According to r²SCAN, Al3Ag2NiZr2Sc (space group #38) has a minimum Ni–Al interatomic distance of 2.55 Å, a minimum Ag–Al interatomic distance of 2.65 Å, a minimum Sc–Ni interatomic distance of 2.67 Å and a minimum Zr–Ni interatomic distance of 2.67 Å.

At the r2SCAN+rVV10 level, TlNpSe2Cl (space group P21/m) shows a minimum Np–Cl interatomic distance of 2.57 Å, a minimum Np–Se interatomic distance of 2.79 Å and a minimum Tl–Cl interatomic distance of 3.25 Å.

At the r2SCAN+U level, FeKCl2F (space group #123) shows a minimum Fe–F interatomic distance of 1.98 Å, a minimum Fe–Cl interatomic distance of 2.55 Å and a minimum K–Cl interatomic distance of 3.23 Å.

According to r2SCAN+U, FeSr2O3 (space group #71) has a minimum Fe–O interatomic distance of 1.97 Å and a minimum Sr–O interatomic distance of 2.50 Å.

According to r²SCAN, InSc3Na4S8 (space group #166) has a minimum Sc–S interatomic distance of 2.60 Å, a minimum In–S interatomic distance of 2.64 Å and a minimum Na–S interatomic distance of 2.84 Å.

According to r²SCAN, Mo3Sc2Ge4 (space group #62) has a minimum Mo–Ge interatomic distance of 2.54 Å and a minimum Sc–Ge interatomic distance of 2.74 Å.

According to r2SCAN+U+rVV10, CoC4O4·6H2O (space group #14) has a minimum H–O interatomic distance of 0.98 Å, a distance between nearest carbon atoms of 1.21 Å, a minimum C–O interatomic distance of 1.25 Å and a minimum Co–O interatomic distance of 2.08 Å.

According to r²SCAN, Ce4AsS3 (space group #139) has a minimum Ce–S interatomic distance of 2.92 Å and a minimum Ce–As interatomic distance of 2.94 Å.

At the r²SCAN level, NiWSi (space group #62) shows a minimum Ni–Si interatomic distance of 2.26 Å and a minimum W–Si interatomic distance of 2.56 Å.

At the r2SCAN+rVV10 level, NpTlRb2S4 (space group #10) shows a minimum Np–S interatomic distance of 2.54 Å, a minimum Tl–S interatomic distance of 3.03 Å and a minimum Rb–S interatomic distance of 3.21 Å.

At the r²SCAN level, Ir2GeSi (space group P21/m) shows a minimum Ir–Si interatomic distance of 2.39 Å and a minimum Ir–Ge interatomic distance of 2.49 Å.

At the r²SCAN level, Zn12Lu (space group #139) shows a distance between nearest zinc atoms of 2.54 Å and a minimum Lu–Zn interatomic distance of 3.07 Å.

At the r²SCAN level, MgCa2F6 (space group #136) shows a minimum Mg–F interatomic distance of 2.01 Å and a minimum Ca–F interatomic distance of 2.23 Å.

According to r2SCAN+rVV10, YTeBr (space group #59) has a minimum Y–Br interatomic distance of 2.81 Å and a minimum Y–Te interatomic distance of 3.04 Å.

At the r2SCAN+rVV10 level, CuLaPCl (space group #166) shows a minimum Cu–P interatomic distance of 2.37 Å, a minimum La–P interatomic distance of 2.87 Å and a minimum La–Cl interatomic distance of 2.93 Å.

According to r²SCAN, Cu4PdSb (space group #216) has a distance between nearest copper atoms of 2.43 Å, a minimum Cu–Sb interatomic distance of 2.87 Å and a minimum Pd–Cu interatomic distance of 2.87 Å.